Calculated properties

| formula | case | theory | remark | stable charge across the gap of Si0.25Ge0.75 [e] |
|---|---|---|---|---|
| Ge dangling bond (backed by two Ge and one Si) with added NH2 near the interface of SiO2 on relaxed Si0.25Ge0.75(001) | 0.5 Å into the Si0.25Ge0.75 from interface 2 | HISS | one site in one model; shallow levels aren't counted; a lower structure may be missing | 0.00 |